{"compound": "monoclinic HfO2", "space_group": "P21/c", "system": "Nb on Hf's site next to Zr on Hf's site, charge 0, spin 1/2, about C1 symmetry, nucleus: Nb with 7 O at 2.00 to 2.26 Å, part of the defect and with the most spin", "method": "PBEsol on HSE06 geometries", "remark": "transition-metal guests' couplings missed their lab check; the orbital term is left out, and may be large", "axial part (A∥ − A_iso)/2 of the niobium-93 hyperfine tensor [MHz]": 93.0}